Computed values

Crystal & Symmetry & Functional & Average distance from the Nb site to the atoms in its nearest-neighbour shell [angstrom] \\
\hline
Pb$_{3}$ZrNb$_{2}$O$_{9}$ & Cm & r2SCAN & 2.029 \\